Calculated properties

With r2SCAN meta-GGA, we obtain for the (1 3 0) CeMgZr₃N₆ surface (#36) an ionization potential of 3.86 eV.
With r2SCAN+U, we obtain for Ba₂NiPtO₆ (#147) a bulk modulus of 84 GPa.